Simulation summary

DFT-r2SCAN gives an atomically thin sheet of HfSnMoS<sub>6</sub> an electron affinity (EA) of 5.65 eV.

DFT-PBEsol gives the (100) surface of La3Sc (Imm2) (3.6 Å film) an E<sub>vac</sub> − E<sub>F</sub> of 2.74 eV.

DFT-r2SCAN gives the point defect Sb<sub>Pt</sub><sup>×</sup> in geversite (PtSb<sub>2</sub>) (supercell size: 48 atoms) an average outward displacement of the defect's nearest neighbors of 0.204 Å and a largest host-atom relaxation distance of 0.206 Å.

DFT-PBEsol gives the point defect V<sub>Fe</sub><sup>×</sup> in FeNiB<sub>2</sub> (Amm2) (supercell size: 24 atoms) an average outward displacement of the defect's nearest neighbors of -0.001 Å and a largest host-atom relaxation distance of 0.094 Å.

DFT-PBE gives the YInN<sub>2</sub>(110) surface (P4/mmm) (d<sub>slab</sub> = 7.2 Å) (remark: doubtful) an electronic density of states near the Fermi level (within about 0.2 eV) of 0.089 states/eV per atom.

r2SCAN+D3(BJ) gives the point defect Al<sub>Hf</sub> (site 1 of 2) in HfSeS (P3m1) (sublattice concentration 1/8) a lattice parameter a of 3.666 Å, a c of 12.01 Å, a mean dopant–neighbour distance over the 6 closest atoms of 2.512 Å and a lattice volume change on a per-atom basis of -2.588 %.

HSE06@PBE predicts that the wurtzite CdTe(11-20) surface (d<sub>slab</sub> = 4.6 Å) has an electron affinity (EA) of 3.01 eV. In the lab, CdTe (F-43m) shows an electron affinity of 4.28 eV (p-type).

PBE+D3(BJ) predicts that a film with its surfaces parallel to the (11-20) planes of AlBN<sub>2</sub> (thickness of about 7 Å, with substitution of the outermost N by As) has an electron affinity (EA) of 3.80 eV.

PBE+D3 predicts that a sheet of BiSbI6 (R3) (2 layers) has a harmonic mean of the directional hole effective masses of 2.337 mₑ.

DFT-r2SCAN gives the (110) surface of Li2IrGa (F-43m) (6.3 Å film) (remark: doubtful: it includes the strain energy of another functional's geometry) a specific surface energy of 1.13 J/m^2.

DFT-PBEsol predicts that the TaVN<sub>2</sub>(100) surface (Imm2) (d<sub>slab</sub> = 5.7 Å) has a mean distance to the closest neighbouring atom of 2.014 Å, a distance between the top and bottom atomic planes of the slab of 4.193 Å and a shortest interatomic distance of 1.956 Å.

PET-OMat-S (machine-learned potential) gives the point defect V<sub>Al</sub><sup>×</sup> in Ga<sub>5</sub>Al<sub>2</sub>Sb<sub>7</sub> (Imm2) (28-atom supercell, referenced to the pure elements) a formation energy of 2.03 eV.

DFT-PBE gives EuPbTe<sub>2</sub> (R-3m) a largest local magnetic moment (spin contribution) of 6.641 μB.

PBE+D3(BJ) gives an atomically thin sheet of gray As (R-3m) (layer number N = 1) a mean distance to the closest neighbouring atom of 2.491 Å, a distance between the outermost atomic planes of 1.398 Å and a lattice parameter a of 3.571 Å.

DFT-PBE predicts that Hf2Ta3C5 (C2/m) has an electronic density of states near the Fermi level (within about 0.4 eV) of 0.259 states/eV per atom.

SCAN gives B2 IrAl (remark: doubtful) an electronic density of states near the Fermi level (within about 0.4 eV) of 0.219 states/eV per atom.